## Au-Cu-In compound AuCu2In in I-4m2, #119, Pt substitutional on Au, 1 in 9
r2SCAN+SOC results
electronic density of states near the Fermi level (within about 0.4 eV): 0.297 states/eV per atom

## titanium iridium silicide Ti2IrSi2 in C2/m, #12
hybrid DFT (HSE06) results
electronic density of states near the Fermi level (within about 0.2 eV): 0.443 states/eV per atom

## Ca5P3H in P63/mcm, neutral P vacancy, 36-atom cell, from the pure elements
DFT (LDA) results
remark: doubtful: it includes the strain energy of another functional's geometry
E_form: 4.1 eV

## HfZr5Ga2O2 in Amm2
HSEsol+SOC results
calculated E_gap: 0.0 eV

## cobalt aluminum boride Co20Al3B6 in Fm-3m, #225, Br substitutional on B, 1 in 6
DFT (PBEsol) results
substitution energy E_sub: 4.5 eV

## TaMoSe4, neutral Ta-on-Mo antisite in a sheet, 36-atom cell
MS0 results
electronic density of states near the Fermi level (within about 0.4 eV): 0.456 states/eV per atom

## Ta-Ni compound TaNi3 in P63/mmc, #194, (0001) slab, 8.5 Å film
r2SCAN+rVV10 results
surface formation energy: 2.8 J/m2

## Ti-Mo-Ga compound Ti3MoGa2 in P4/mmm, #123, (110) slab, 11.3 Å film
SevenNet-0 (machine-learned potential) results
surface formation energy: 1.6 J/m2

## inverse perovskite Ce3AlC, Zn substitutional on Al, 1 in 8
SevenNet-l3i5 (machine-learned potential) results
substitution energy E_sub: 0.5 eV

## Rh-Pd-Ni compound RhPd6Ni in P4/mmm, #123
DFT (PBEsol) results
electronic density of states near the Fermi level (within about 0.4 eV): 1.640 states/eV per atom
electron spin polarization in an energy window around EF: -21.45 %
maximum local spin moment: 0.860 Bohr magnetons

## magnesium cobalt nickel nitride MgCoNi2N in P2/m, #10, O substitutional on N, 1 in 6
DFT (PBEsol) results
electronic density of states near the Fermi level (within about 0.4 eV): 0.673 states/eV per atom
electron spin polarization in an energy window around EF: -24.83 %
total magnetic moment per cell: 8.082 Bohr magnetons
maximum local spin moment: 1.098 Bohr magnetons

## LaTi3O7 in P21/m, N substituting for O (site 5 of 7), 1 in 28
DFT (r2SCAN) results
a-axis lattice constant: 6.506 Å
b-axis length: 3.886 Å
c: 10.39 Å
average distance from the dopant site to its 3 nearest neighbors: 1.948 Å
lattice volume change on a per-atom basis: 0.265 %

## Rb3RhH6 in Fm-3m, (110) surface, 12.2 Å film
hybrid DFT (HSE06) results
electron affinity χ: 1.3 eV

## Ag2ZnAsS4 in I-4, #82, neutral Ag antisite on the As site, 32-atom cell, from the pure elements
DFT (r2SCAN) results
E_form: -0.1 eV

## Rh-Pt compound RhPt4 in R-3m, #166
PET-OMAD-S (machine-learned potential) results
formation enthalpy: 0.0 eV/atom

## AgInSeTe in R3m, #160
HISS results
electronic density of states near the Fermi level (within about 0.4 eV): 0.146 states/eV per atom